[r²SCAN+rVV10] ferroelectric o-phase (Pca21) HfO2 (001) layer between two grounded Hf (0001) contacts, 8 cation layers thick, hcp Hf strained to match the film, abrupt interfaces, single domain, polarization relative to cubic fluorite (remark: not checked against measurements): minor principal strain imposed on the electrode to fit the film (positive in tension) = -5.6 %, maximum principal strain of the electrode matched to the film (tensile positive) = -5.3 %
[DD-RSH-CAM] 2H-WSe2 (space group P63/mmc), substitutional Ba on the W site (Ba_W): r_min(Ba–Se), charge state q = -2 = 2.87 Å, displacement of Ba from the lattice site in charge state -2 = 0.06 Å
[r²SCAN+rVV10] clean Si0.75Ge0.25(001)-2×1, band of the Si-H stretch of SiH bonded to Ge and two Si (one mode per cell) at the reacting site after the step SiH4(g) → SiH3* + H* (at the two atoms of one dimer (bare Si and bare Si)), slab model with a cell area of 2.4 nm² (remark: not checked against measurements; this method's intensities are noisy on Si and Ge, and weak ones by twofold or more; the product may have lower forms): per-cell infrared absorption intensity for light polarized normal to the surface = 11 km/mol
[r²SCAN ΔSCF on r²SCAN+rVV10 geometries] clean Ru(0001) surface, F atom (bonded to Hf, and to Ru of the surface; one of 3 alike) of intact adsorbed HfF4, adsorbate coverage of 0.99 per nm² (remark: not checked against measurements): F 1s XPS chemical shift referenced to F bonded to Hf in the free HfF4 molecule after addition of the adsorbate-free surface's work function = -3.50 eV, ΔBE_initial(F 1s) vs. F bonded to Hf in HfF4(g), with Φ of the adsorbate-free surface added = -0.40 eV, F 1s BE shift due to final-state effects, referenced to F bound to Hf in HfF4 vapor (WF of the adsorbate-free surface added to the BE) = -3.10 eV
[r²SCAN+rVV10] unsupported 3-cation-layer ZrO2 (001) slab cleaved from the tetragonal P42/nmc phase, Miller indices referred to a 3.6 × 3.6 × 5.2 Å cell, clean surface (remark: not checked against measurements): ECN of cation layer 1 from each surface, averaged over the two sides = 4.5, ECN of cation layer 2 from each surface, averaged over the two sides = 5.1
[ωB97X-D3(BJ)] gaseous InCl3(OH2), name: aquatrichloroindium: ZPVE = 0.774 eV, lowest harmonic frequency = 80 cm⁻¹, maximum harmonic vibrational wavenumber = 3877 cm⁻¹
[LDA] ZB AlN containing 25% lanthanum (cation basis), σ = 0, single SQS configuration, Al36La12N48 (remark: not checked against measurements): relative energy with respect to the wurtzite phase = -81.0 meV per formula unit
[r²SCAN ΔSCF on r²SCAN+rVV10 geometries] hydroxylated m-HfO2(-111) with terminal and bridging OH coverages of 2.3 and 2.3 nm⁻², Hf atom (in C4H11HfN2; bonded to 2 N and C, and to 2 O of the surface) of the adsorbed product of the step O-Hf(NMe2)3* → O-Hf(NMe2)(NMeCH2)* + HNMe2 (earlier: Hf(NMe2)4 binds at O-H and loses NMe2 as HNMe2), adsorbate coverage of 0.76 per nm² (remark: not checked against measurements; the product may have lower forms; less sure for a transition metal in a compound): change in hafnium 4f7/2 binding energy from Hf bound to 4 N in tetrakis(dimethylamino)hafnium gas = 0.27 eV, initial-state part of the Hf 4f7/2 shift (relative to Hf bonded to 4 N in gaseous Hf(NMe2)4) = 1.18 eV, final-state (screening) part of the Hf 4f7/2 shift (relative to Hf bonded to 4 N in gaseous Hf(NMe2)4) = -0.91 eV